We ran DFT-r2SCAN on CdCr2SeS3 in Imm2 and found that its electron density of states mass is 0.24 m_e, its effective density of conduction states at 300 K is 3e+18 per cm³, its distance to the next conduction band of its spin is 0.15 eV, its distance to the conduction bottom of the other spin is 0.06 eV, its hole mass is 3.3 m_e and its hole density of states mass is 4.5 m_e.
When Cr1 F6 Ra1 in C2/m is calculated with r²SCAN+U, the electron density of states mass is 11 m_e, the effective density of conduction states at 300 K is 9.1e+20 per cm³, the distance to the next conduction band of its spin is 2.50 eV, the distance to the conduction bottom of the other spin is 1.49 eV, the hole mass is 7.9 m_e and the hole density of states mass is 5.1 m_e.